DFT results

Pt4Cu3Al3 in P1, no. 1 by SOGGA11 -> DOS near EF (about ±0.4 eV) 0.407 states/eV per atom
InGa3BP5 in R3m, (11-20) surface, 7.6 Å film by HSE -> IP 5.71 eV
HgZn4STe4 in F222, no. 22 by DFT-LDA -> mean atomic volume 26.1 Å3/atom
Hf4ZrS9Se in P3m1, no. 156, neutral S antisite on the Hf site (SHf) (site 2 of 4), pure-element reservoirs, 45-atom supercell by r²SCAN+D3(BJ) -> energy of formation 6.14 eV
Cs3CdBr5 in I4/mcm by HSE06+SOC -> calculated largest eigenvalue gap in the neighborhood of the Fermi level 4.203 eV, calculated energy separation between the highest filled and lowest empty states 4.203 eV
CaCo6Sb4 in P-6m2, no. 187 by AM05 -> DOS near EF (about ±0.4 eV) 0.831 states/eV per atom, spin polarisation near the Fermi level -0.70 %, maximum site-projected spin moment 0.022 μ_B
AlB2-type scandium diboride in P6/mmm, no. 191, Mg-on-Sc substitution (MgSc), substituted fraction x = 1/8 by MACE-MPA-0 (machine-learned potential) -> energy of substitution 2.14 eV
TiAlNb2C4 in P-1, no. 2, neutral C vacancy defect (VC) (next to 1 Al, 3 Nb and 2 Ti), pure-element reservoirs, 32-atom supercell by HSE (remark: doubtful: it includes the strain energy of another functional's geometry) -> energy of formation 0.35 eV
TaW2Mo8 in C2/m, no. 12, (0 0 1) surface, 17.8 Å thick film by optPBE-vdW -> work function 4.19 eV
TaNbVW, (110) film, about 11 Å thick, with Ti for the outermost Nb by GGA-PBEsol -> work function 4.73 eV
Ba2Sr2Ir2O9 in P-3m1, no. 164 by DFT-LDA -> DOS near EF (about ±0.4 eV) 0.558 states/eV per atom, spin polarisation near the Fermi level -5.15 %, maximum site-projected spin moment 0.938 μ_B
Cu3Au-type MnPd3, (1 1 1) surface, 8.9 Å thick film by GGA-PBEsol -> magnetic moment per atom 1.18 μ_B/atom
VMoC in P3m1, neutral V vacancy, 27-atom cell by r²SCAN -> mean outward relaxation of the nearest neighbours around the defect 0.036 Å, maximum displacement of a host atom from its unrelaxed position 0.066 Å
Ni2GaGeO6 in R3, no. 146, Al-on-Ga substitution (AlGa), substituted fraction x = 1/4 by r²SCAN -> cell length a 4.923 Å, unit-cell edge length c 13.30 Å, average distance from the dopant site to its 6 nearest neighbors 1.945 Å, relative change in mean atomic volume -0.771 %
L10 iron platinum, In-on-Pt substitution (InPt), substituted fraction x = 1/16 by PBEsol+DMFT -> largest persistent d-electron local moment in the paramagnet 2.661 μ_B, largest instantaneous d-electron local moment 2.863 μ_B
HfGe2BiO8 in I-4m2, no. 119, (1 0 0) surface, 6.8 Å thick film by r²SCAN (remark: doubtful) -> work function 6.96 eV
CaZn in R-3m, Al substituting for Zn, 1 in 14 by r²SCAN+rVV10 (remark: doubtful: it includes the strain energy of another functional's geometry) -> energy of substitution -0.02 eV
Ta2NbRu2Cu in P4mm, no. 99, (1 1 0) surface, 4.3 Å thick film by GGA-PBEsol -> work function 4.45 eV
HfNi6Si4 in P-6m2, no. 187, neutral Si vacancy defect (VSi) (9-fold site), calculated in a cell of 33 atoms by GGA-PBEsol (remark: doubtful: the average over energy may be far from the value at the Fermi level itself, and can even change the other way) -> DOS near EF (about ±0.4 eV) 0.518 states/eV per atom
NbMoS2Se2 in C2/m, no. 12, sheet, 1-layer slab by HISS -> calculated energy band gap 0.00 eV
Pb2SnSe3 in Cmmm, no. 65, (0 1 0) surface, 9.1 Å thick film by r²SCAN -> CBM depth below vacuum 3.74 eV
Fe2PtNi6 in C2/m by r²SCAN -> magnetic moment per atom 1.18 μ_B/atom
naquite (iron monosilicide), Ti-on-Fe substitution (TiFe), with 6.25% titanium by r²SCAN -> total magnetization of the cell 10.04 μ_B, maximum site-projected spin moment 1.653 μ_B
Ti2Nb5Mo in I4/mmm, no. 139, Hf-on-Nb substitution (HfNb) (14-fold site), substituted fraction x = 1/20 by MS0 -> DOS near EF (about ±0.4 eV) 1.417 states/eV per atom